DFT results

With PBE0, we obtain for tetragonal cadmium phosphide a calculated least direct gap of 1.27 eV. When it is measured, the band gap is 0.55 eV (bulk).